With r2SCAN, we obtain for Y3Ni2Si3 (Cmcm) a reflectivity (450 nm) of 41 %, a reflectivity (550 nm) of 46 %, a reflectivity (633 nm) of 44 % and a reflectivity (650 nm) of 45 %.
Calculations on Y2PdZn3Ga4 (P-4m2) with r2SCAN yield a reflectivity (450 nm) of 54 %, a reflectivity (550 nm) of 57 %, a reflectivity (633 nm) of 58 % and a reflectivity (650 nm) of 58 %.
With r2SCAN, we obtain for NiIr3Ga4 (I4/mmm) a reflectivity (450 nm) of 42 %, a reflectivity (550 nm) of 52 %, a reflectivity (633 nm) of 57 % and a reflectivity (650 nm) of 57 %.
Calculations on Sc2Co3Si4 (Cmce) with r2SCAN yield a reflectivity (450 nm) of 44 %, a reflectivity (550 nm) of 46 %, a reflectivity (633 nm) of 49 % and a reflectivity (650 nm) of 50 %.
With r2SCAN, we obtain for V5C2 (C2/c) a reflectivity (450 nm) of 56 %, a reflectivity (550 nm) of 56 %, a reflectivity (633 nm) of 57 % and a reflectivity (650 nm) of 58 %.
With r2SCAN, we obtain for SrAg2GaAl (P4/nmm) a reflectivity (450 nm) of 68 %, a reflectivity (550 nm) of 77 %, a reflectivity (633 nm) of 76 % and a reflectivity (650 nm) of 77 %.
Calculations on Ca8Ag2Al (C2/m) with r2SCAN yield a reflectivity (450 nm) of 62 %, a reflectivity (550 nm) of 69 %, a reflectivity (633 nm) of 68 % and a reflectivity (650 nm) of 68 %.
With r2SCAN, we obtain for Nb4AlC3 MAX phase a reflectivity (450 nm) of 56 %, a reflectivity (550 nm) of 56 %, a reflectivity (633 nm) of 58 % and a reflectivity (650 nm) of 58 %.
Calculations on Sc2HfRh3Si3 (Amm2) with r2SCAN yield a reflectivity (450 nm) of 47 %, a reflectivity (550 nm) of 46 %, a reflectivity (633 nm) of 47 % and a reflectivity (650 nm) of 48 %.
With r2SCAN, we obtain for Ca2Zn3Al6 (P-62m) a reflectivity (450 nm) of 68 %, a reflectivity (550 nm) of 62 %, a reflectivity (633 nm) of 60 % and a reflectivity (650 nm) of 58 %.
With r2SCAN, we obtain for NiIr (P4/mmm) a reflectivity (450 nm) of 72 %, a reflectivity (550 nm) of 76 %, a reflectivity (633 nm) of 78 % and a reflectivity (650 nm) of 78 %.
Calculations on ZrTiSnC (P-3m1) with r2SCAN yield a reflectivity (450 nm) of 48 %, a reflectivity (550 nm) of 50 %, a reflectivity (633 nm) of 47 % and a reflectivity (650 nm) of 48 %.
Calculations on ZnSn2 (Fm-3m) with r2SCAN yield a reflectivity (450 nm) of 81 %, a reflectivity (550 nm) of 91 %, a reflectivity (633 nm) of 92 % and a reflectivity (650 nm) of 92 %.
With r2SCAN, we obtain for Y2MgAg (Fm-3m) a reflectivity (450 nm) of 43 %, a reflectivity (550 nm) of 46 %, a reflectivity (633 nm) of 50 % and a reflectivity (650 nm) of 50 %.
Calculations on CaPtBi (F-43m) with r2SCAN+rVV10 yield a reflectivity (450 nm) of 42 %, a reflectivity (550 nm) of 29 %, a reflectivity (633 nm) of 27 % and a reflectivity (650 nm) of 30 %.
With r2SCAN, we obtain for Mg3MnAu4 (P4/mmm) a reflectivity (450 nm) of 75 %, a reflectivity (550 nm) of 80 %, a reflectivity (633 nm) of 82 % and a reflectivity (650 nm) of 82 %.